Q: What does PBEsol ΔSCF on HSE06 geometries give for an O atom (bonded to 1 Si at 1.64 Å and 2 Hf at 2.11 to 2.20 Å; at the SiO2/HfO2 interface nearest the channel's lower face) in a stack of HfO₂/SiO₂ gate stack on Si(110) (remark: atoms' shifts narrowly missed their lab check; one small model of the interface)?
A: The O 1s core-level shift relative to the mean binding energy inside the amorphous SiO₂ on the channel's top face is -0.39 eV, the O 1s binding energy shift due to initial-state effects, relative to the line averaged over the interior of the amorphous SiO₂ film on the channel's upper side is 0.08 eV and the O 1s final-state shift vs. the mean peak position inside the a-SiO₂ on the channel's top face is -0.47 eV.

Q: What does HSE06 (partly with r2SCAN force constants) + T-matrix and Boltzmann transport give for F on O's site in wurtzite BeO (P63mc) (charge +1, no free-carrier scattering, 1e20 defects/cm³, averaged over directions) (remark: the same calculation in r2SCAN missed its lab check on dopants that give free carriers)?
A: The lattice thermal conductivity at 300 K with defect scattering from the mass difference only is 371 W m-1 K-1.

Task: estimate the DFT-r2SCAN result for N_O near the interface of an a-SiO₂ layer on a-InGaZnO₄ (model #2) (1.5 Å into the a-InGaZnO₄ from interface 1) (remark: one site in one model; shallow levels aren't counted).
Answer: q(EF = E_VBM), a-InGaZnO₄ 3 e and stable charge state with the Fermi level at the conduction band minimum of a-InGaZnO₄ 0.00 e

Q: What does rev-vdW-DF2 give for 1,3-dimethylimidazol-2-ylidene adsorbed on bare Ru(0001) (molecular adsorption, coverage 0.99 nm⁻²)?
A: The closest bonding distance of adsorbate C to surface Ru is 2.12 angstrom.

Task: estimate the RPBE//rev-vdW-DF2 result for SiBr₃(ads) → SiBr₂(ads) + Br(ads) on Si-terminated Mo₃Si(110) (remark: not checked against measurements).
Answer: reaction energy with each species adsorbed separately -0.02 eV

Task: estimate the r2SCAN+rVV10 result for layered hexagonal ZnO co-doped with 16.7 cat% Li and 16.7 cat% B, held flat (zero stress, one Zn₃₂Li₈B₈O₄₈ special quasirandom structure (SQS)) (remark: not checked against measurements).
Answer: total energy relative to the wurtzite structure 133.9 meV per formula unit

Task: estimate the DD-PBE0 on HSE06 geometries result for substitutional Al on the Si site next to O in an interstitial position in beta-Si₃N₄ (P6₃/m) (charge +1, spin 1, about C1 symmetry, nucleus: N with 2 Si at 1.73 to 1.75 Å and 1 Al at 1.83 Å, 3.0 Å from the atom with the most spin).
Answer: a_iso(¹⁴N) 9.09 MHz, axial part b of the ¹⁴N hyperfine interaction (A∥ = a_iso + 2b) 11.4 MHz and local spin population from Voronoi analysis 0.449 electrons

Task: estimate the HISS result for amorphous indium gallium oxide (In:Ga = 1:5 in atomic ratio) with interstitial hydrogen (sample #6 (180 atoms), Fermi level at the CBM, relative to ½H₂) (remark: a learned potential made the glass; not checked against measurements).
Answer: formation energy at the most stable site in charge state +1 -0.39 eV and formation energy at the energetically preferred site for net charge -1, taking only the hydride form for the -1 state 0.08 eV

Task: estimate the transition-state theory on optB88-vdW//r2SCAN+rVV10 result for the reaction Hf(NMe2)4 → C8H23HfN4* + H* (by C-H scission; Hf(NMe2)4 = tetrakis(dimethylamido)hafnium) at a full inhibitor layer of thiophene (bound by thiophene → C4H4S*; 2.7 per nm²) on clean (110) facet of W (surface cell area 1.48 nm², p = 10 Pa) (remark: not checked against measurements; with estimated vibrations).
Answer: Arrhenius activation energy of the reaction from the adsorbed state at 250 °C 0.90 eV, decadic logarithm of the rate coefficient in s⁻¹ for reaction out of the adsorbed state at 250 °C -0.1, log10 kr (reverse reaction, kr in s⁻¹) at 250 °C 8.9 and log10 of the probability of reaction per gas-surface collision at 250 °C -9.4

Q: What does HSE06-D3//r2SCAN+rVV10 give for Ti(OiPr)4 adsorbed on bare β-Ga2O3(010) (molecular adsorption, coverage 0.49 nm⁻²) (remark: not checked against measurements; the surface is metastable, as it has a lower form)?
A: The binding energy to the surface (negative if bound) is -4.84 eV.

Task: estimate the optB88-vdW//r2SCAN+rVV10 result for the reaction O-H* + TiBr4 → O-TiBr3* + HBr on amorphous SiO2 with 4.1 OH per nm² (1.45 nm² cell) (remark: r2SCAN+rVV10 missed its lab check on barriers; a higher saddle may lie on the way; a lower path may exist; one patch of a glass that a learned potential made; the adsorbed and transition states count from slightly different forms of the surface; the slab has a lower form).
Answer: Ea from the adsorbed state 0.52 eV

Task: estimate the r2SCAN + spin-orbit coupling + Boltzmann transport with a constant mean free path result for V2GaC (P63/mmc) (r2SCAN structure) (remark: the same calculation in r2SCAN missed its lab check).
Answer: ordinary Hall effect (OHE) coefficient in a weak a-axis magnetic field at 295 K (negative for electrons) -1.82 ×10⁻¹⁰ m³/C, low-field ordinary RH (295 K, H ∥ c) 0.691 ×10⁻¹⁰ m³/C and direction-averaged ordinary low-field Hall coefficient RH at 295 K (negative for electrons) -0.981 ×10⁻¹⁰ m³/C

Q: What does rev-vdW-DF2//r2SCAN+rVV10 give for HfCl4 adsorbed on amorphous WO3 with 4.1 OH per nm² (a model of tungsten's native oxide) (1.46 nm² cell) (remark: not checked against measurements; one patch of a glass that a learned potential made)?
A: The molecular adsorption energy (negative if bound) is -1.02 eV.

Q: What does r2SCAN ΔSCF on r2SCAN+rVV10 geometries give for a C atom (bonded to H, 2 C and Mo, and to Mo of the surface; C-C 1.43 to 1.48 Å, C-Mo 2.24 Å, C-surface Mo 2.32 Å) of intact adsorbed Mo(C6H6)2 on uncovered (110) face of molybdenum (0.89 nm⁻² coverage) (remark: not checked against measurements; partly dissociated, with a bond stretched by over 18%; at best metastable, as a reacted form is lower)?
A: The core-level C 1s binding-energy shift (relative to C bonded to H, 2 C and Mo in gaseous Mo(C6H6)2, after adding the adsorbate-free surface's work function) is -0.63 eV, the initial-state part of the C 1s shift (relative to C bonded to H, 2 C and Mo in gaseous Mo(C6H6)2, after adding the adsorbate-free surface's work function) is 1.95 eV and the final-state (screening) part of the C 1s shift (relative to C bonded to H, 2 C and Mo in gaseous Mo(C6H6)2, after adding the adsorbate-free surface's work function) is -2.58 eV.

Q: What does scalar-relativistic r2SCAN give for the isolated neutral Ar–Sb diatomic system (lowest-energy spin-unrestricted solution found)?
A: The mean-square total spin ⟨S²⟩ at a distance of 1.2 Å is 0.76, the mean-square total spin ⟨S²⟩ at a distance of 1.3 Å is 0.76, the mean-square total spin ⟨S²⟩ at a distance of 1.4 Å is 0.76, the mean-square total spin ⟨S²⟩ at a distance of 1.5 Å is 0.76, the mean-square total spin ⟨S²⟩ at a distance of 1.6 Å is 0.76 and the mean-square total spin ⟨S²⟩ at a distance of 1.8 Å is 0.76.

Task: estimate the DFT-r2SCAN result for an O atom (neighbours Ga at 1.84 Å (which has 4 O), Zn at 2.00 Å (4 O), Zn at 2.03 Å (4 O), Zn at 2.04 Å (5 O)) in amorphous In-Ga-Zn oxide (In:Ga:Zn = 1:3:6) (defect-free, quenched sample 1) (remark: not checked against measurements; a learned potential made the glass).
Answer: initial-state oxygen 1s core-electron binding energy minus its mean value in the film without defects -0.02 eV

Task: estimate the RPBE//rev-vdW-DF2 result for an adlayer of atomic Sc on Sc/Si-terminated ScSi(010) (axes c < a < b) (1.16 nm² cell) (remark: not checked against measurements; at best metastable in rev-vdW-DF2; the program warned about an electronic state).
Answer: mean energy of formation per adsorbate from Sc(s) at 12.0 per nm² 0.23 eV

Task: estimate the PBEsol at r2SCAN's lattice result for substitutional B on the Mg site next to H in an interstitial position in cubic MgO (Fm3̄m) (charge 0, C3v symmetry, local vibrational mode: the 2nd highest of 4, a bend or wag of H across its bond to B, 2-fold degenerate).
Answer: harmonic wavenumber ν̃ 1148 1/cm

Q: What does HSE06 ΔSCF on r2SCAN geometries give for an O atom (neighbours Ga at 1.83 Å (which has 5 O), Ga at 1.90 Å (4 O), Zn at 1.99 Å (4 O); 1.79 Å from the defect) at an O vacancy holding one H (charge -1; as H on metal; the missing O was bonded to 2 Ga and 2 Zn; nearest metals Ga at 1.4 Å, Ga at 1.7 Å, Ga at 2.1 Å, Ga at 3.0 Å and Ga at 3.6 Å) in amorphous Ga-Zn oxide (Ga:Zn = 5:1) (remark: not checked against measurements; a learned potential made the glass; metals trap two of the electrons, and in HSE06 such forms are almost never as stable as charge +1; without the cell's charged background, about 0.2 eV higher per unit of positive charge)?
A: The ΔEB(O 1s) with respect to the pristine-film O average is -1.18 eV.

Q: What does DFT-r2SCAN give for oxygen interstitial (O_i) in amorphous InGaZnO₄ (at a site where it rests at charge 0 as a peroxide ion, with O bonded to Ga at 2.00 Å, Zn at 2.28 Å, and O bonded to Ga at 1.93 Å, Zn at 2.14 Å, In at 2.43 Å, Fermi level at the conduction band minimum, against ½O2) (remark: a learned potential made the glass; not checked against measurements, and a related check on crystals missed; a single hole may be bound too weakly; one site in one model; a lower form of another sort isn't counted)?
A: The formation energy of the defect in the -1 charge state is 0.42 eV.

Task: estimate the B2GP-PLYP-D3(BJ)//ωB97X-D3(BJ) result for the gas-phase dissociative ionization e⁻ + TiI3 → TiI2⁺ + I + 2 e⁻ (remark: not checked against measurements; includes a large, rough spin-orbit shift).
Answer: thermodynamic threshold (T = 0 K) 10.78 eV

Q: What does r2SCAN+rVV10 give for wurtzite GaN with Y on 16.7% of the cation sites ((0001) film at 0% biaxial strain, one quasi-random Ga40Y8N48 cell) (remark: not checked against measurements)?
A: The vL along c at constant D is 7.14 km/s.

Task: estimate the PBE0-D3(BJ)//ωB97X-D3(BJ) result for gaseous Mo(CO)(NH3)⁻ (quartet, anion of: ammine(carbonyl)molybdenum) (remark: the doublet is spin-contaminated, so the true gap may differ much).
Answer: E_elec(S = 1/2) − E_elec(S = 3/2) 0.41 eV

Task: estimate the r2SCAN+rVV10 result for a near-interface Si dangling bond with two O and one Si back-bonds at SiO₂ on Si(001) (model 2) (0.9 Å into the amorphous SiO2 from interface 1, total charge 0, reaction: Si-H + H2O → Si-OH + H2) (remark: one path at one site in one model; the products have a lower arrangement; not checked against measurements).
Answer: ΔE of the final state (reference: passivated site alone at q = 0 and free H₂O) -0.41 eV

Q: What does DFT-HSE06 give for substitutional Pd on the Al site in wurtzite AlN?
A: The lower limit of the stable charge states is -3 e.

Task: estimate the r2SCAN ΔSCF result for a substitutional Al impurity next to a substitutional O impurity in cubic diamond (C) (charge +1, atom: Al with 1 O at 1.75 Å and 3 C at 1.76 Å, part of the defect) (remark: such values missed their lab check, which had only other elements).
Answer: Al 2p binding energy minus that of aluminum substituting for carbon in charge state -1 3.16 eV, Al 2p initial-state CLS vs. Al_C (q = -1) 2.99 eV and Al 2p XPS shift due to final-state effects (referenced to aluminum substituting for carbon in the -1 charge state) 0.17 eV

Task: estimate the DFT-r2SCAN result for Si_Pt–V_Pt defect complex in tetragonal Pt₂Si (I4/mmm) (remark: this method missed its lab check on diffusion in compounds; a lower path may exist).
Answer: migration barrier in the basal plane 0.78 eV, Ea for diffusion in the a–b plane, formation energy included, stoichiometric material at 300 °C 4.39 eV, migration barrier along c 1.14 eV and activation energy for diffusion along c (formation + migration), stoichiometric crystal at 300 °C 4.75 eV

Q: What does r2SCAN+rVV10//rev-vdW-DF2 give for the reaction CH3O* → HCHO* + H* on Si-terminated NiSi2(111) (remark: not checked against measurements)?
A: The reaction energy with each species adsorbed separately is 0.74 eV.

Q: What does transition-state theory on r2SCAN+rVV10 give for one H2 molecule in borosilicate glass (Si₃₀B₈O₇₂ model, Si:B = 15:4) (remark: not checked against measurements; the glass is a bond-switching model; uncertain by an order of magnitude or more; a real film may be far more permeable; in some cells one of the path's saddles is unconfirmed, so the barrier may be too low)?
A: The base-10 logarithm of the dilute-gas permeability P in mol/(m s Pa) at 25 °C, median across 5 cells is -20.0, the base-10 logarithm of the dilute-gas permeability P in mol/(m s Pa) at 200 °C, median across 5 cells is -17.4, the base-10 logarithm of the dilute-gas permeability P in mol/(m s Pa) at 400 °C, median across 5 cells is -16.1 and the base-10 logarithm of the dilute-gas permeability P in mol/(m s Pa) at 900 °C, median across 5 cells is -14.6.

Q: What does ωB97M-V/SMD//B3LYP-D4 give for the reaction in water in which H₂O₂ oxidizes the Si–H bond of Si(SiH₃)₂(OH)–H (a molecular model of silicon) (1 M etchant, +3 explicit H2O, multi-step oxidation) (remark: this method missed its lab check)?
A: The Gibbs free energy of association of the separated reactants into the reactant complex at 25 °C is 23.3 kJ/mol, the relative Gibbs free energy of TS1 (Si-O bond forming and 3 H transfers, 25 °C, separated reactants set to zero) is 84.9 kJ/mol, the free energy of the adduct intermediate relative to the isolated reactants at 25 °C is 30.6 kJ/mol and the ΔGPC relative to isolated reactants (T = 25 °C) is -419.1 kJ/mol.

Q: What does r2SCAN+rVV10 give for ethanethiol inhibitor adsorbed on uncovered Cu(100) (molecular adsorption, coverage 0.99 nm⁻²)?
A: The closest bonding distance of adsorbate S to surface Cu is 2.27 angstrom, the largest-magnitude change in S-C bond length on adsorption (signed) is 0.012 angstrom and the largest-magnitude change in S-H bond length on adsorption (signed) is 0.010 angstrom.

Task: estimate the ωB97M-V//ωB97X-D3(BJ) result for the dissociation of BBrI⁻ into BI⁻ and Br in the gas phase (remark: not checked against measurements).
Answer: ΔE_diss(0 K) 4.11 eV